## RuOF* → RuO* + F* on Ru(0001) precovered with 5.9 N/nm², cell cross-section 1.02 nm^2
r2SCAN+rVV10//rev-vdW-DF2 results
remark: the same calculation in rev-vdW-DF2 missed its lab check on clean surfaces' barriers; the barrier may be too high, as the path starts above the reactants' lowest state
activation energy (Ea) relative to the adsorbed reactant state: 1.16 eV
reverse activation energy relative to the separately adsorbed products: 1.21 eV
change in transition-state energy from the clean surface, with both energies relative to the gas: 1.39 eV

## the reaction CCCCHO* → CCCCO* + H* on Mo(110)
rev-vdW-DF2 results
remark: this method missed its lab check
activation energy (Ea) relative to the adsorbed reactant state: 1.24 eV

## the reaction cyclo[C(CHC)CHCHCHCH]* → CHCHCHC(CH)CHC* on Rh(111)
rev-vdW-DF2 results
remark: this method missed its lab check
activation energy (Ea) relative to the adsorbed reactant state: 1.17 eV